La2Pd2Al3 (C2/m) by DFT (r2SCAN) => CIELAB lightness L* 80, CIE a* 0.00, b* coordinate in CIELAB colour space 4, chroma in the CIE L*a*b* colour space 4
AuTaZn (No. 129) by DFT (r2SCAN) => DOS at E_F with SOC 0.36 per eV per atom